chalcopyrite MgGeSb2, Li_Mg, in the growth that favours it most / r2SCAN+rVV10 with HSE06 band edges / defect formation energy with EF halfway between the VBM and CBM 0.51 eV
zinc-blende ZnSe, N_Se, in the growth that favours it most / r2SCAN with HSE06 band edges / defect formation energy with EF halfway between the VBM and CBM 1.70 eV